decomposition of surface-bound C$_{2}$H$_{4}$ to surface-bound CH$_{2}$CH and H on Rh(111) with 4.0 coadsorbed CH per nm², surface cell area 1.01 nm² by RPBE//rev-vdW-DF2 (remark: not checked against measurements) => energy of reaction with all species adsorbed separately 0.07 eV
W(110) (clean surface), reaction [S]* + Hf(NMe2)4 → NMe2* + [S]Hf(NMe2)3* (Hf(NMe2)4 = tetrakis(dimethylamido)hafnium) at a full inhibitor layer of benzenethiol (bound by PhSH → C6H5* + S* + ½ H2; 2.0 per nm²), surface cell area 1.48 nm², p = 10 Pa by transition-state theory on r²SCAN+rVV10 (remark: not checked against measurements; an unconfirmed saddle; the product can fall back, so it assumes a further step that takes 1 s; with estimated vibrations) => log10(r$_{net}$ / s⁻¹) per site at 150 °C, competing reactions neglected -14.1, log10(r$_{net}$ / s⁻¹) per site at 250 °C, competing reactions neglected -14.0, log10(r$_{net}$ / s⁻¹) per site at 350 °C, competing reactions neglected -14.8
amorphous mixed oxide of indium, gallium and zinc in the atomic proportions 1:3:6, Zn atom (bonded to 4 O and 1 H; to 4 O without the defect; 1.96 Å from the defect) at interstitial H (charge -1; as H on metal; nearest metals Ga at 1.6 Å, Zn at 2.0 Å, Zn at 2.1 Å, Zn at 3.2 Å and Zn at 3.3 Å) by HSE06 on r²SCAN geometries (remark: such values missed their lab check; a learned potential made the glass; usually not the lowest form at this charge) => C_Q(⁶⁷Zn) 21.3 MHz
bare Ru(0001) slab, surface Ru atom (bonded to H and 9 Ru, and to C of the adsorbate; 0.1 Å above the adsorbate-free surface's top heavy atom) beside reacted MeCHO (split into C2H3O (on Ru) and H (on Ru)), at a coverage of 0.99/nm² by RPBE ΔSCF on r²SCAN+rVV10 geometries (remark: other products may be lower) => Fermi-referenced Ru 3d5/2 XPS binding energy calibrated to a single measured peak 279.80 eV, ΔBE(Ru 3d5/2) vs. the substrate peak -0.19 eV
6-atom Al nanocluster on the CH$_{3}$-capped Si(111) surface, one CH$_{3}$ per top Si atom, most stable three-dimensional or standing geometry by r²SCAN+rVV10 => minimum Al–Al distance within the cluster 2.56 Å, shortest bond length to surface H 3.15 Å, Σq_Bader over the cluster atoms 0.05 e, net spin magnetization of the cluster by Hirshfeld partitioning 0.2 μB, cluster/support interaction energy with the isolated cluster kept at its adsorbed geometry (positive for attraction) 0.47 eV
gas-phase dissociative electron attachment e⁻ + PMe2(NHtBu) → PMe2⁻ + NHtBu by ωB97M-V//ωB97X-D3(BJ) (remark: not checked against measurements) => 0 K thermochemical threshold energy 2.68 eV
wurtzite GaN with Zn on 8.33% of the cation sites and Hf on 8.33% of the cation sites, (0001) film at -2% biaxial strain, one quasi-random Ga40Zn4Hf4N48 cell by DFT (LDA) (remark: not checked against measurements) => low-frequency dielectric constant for E ⊥ c, clamped cell 9.94, static k value along c at fixed strain 11.81
a 4-layer stack of BN in Ab Ca Ac Cb stacking, sites lettered from the bottom, anions in capitals by rev-vdW-DF2 with spin-orbit coupling (remark: not checked against measurements) => average electrostatic potential at the atoms of layer 2 relative to those of layer 1 (layers numbered from the bottom) -105.1 mV, average electrostatic potential at the atoms of layer 3 relative to those of layer 2 (layers numbered from the bottom) 0.0 mV, average electrostatic potential at the atoms of layer 4 relative to those of layer 3 (layers numbered from the bottom) 105.1 mV